Calculations on SrZnC2N4 [No. 63] with SevenNet-0 (machine-learned potential) yield a volume of 15 Å³/atom. Calculations on ordered In0.6Ga0.4Bi [No. 160] (fixed In3Ga2Sb5 cell) with r2SCAN yield a density of states within about 0.2 eV of the Fermi level of 0.051 states/eV per atom. With ωB97X, we obtain for Ag2CdGeS4 [I-42m] a calculated band gap of 6.1 eV. In the lab, Ag2CdGeS4 (orthorhombic, Pna2_1, Pna21) shows a band gap of 2.32 eV. With AM05, we obtain for Zn3S2Se [No. 31] a calculated band gap of 1.6 eV.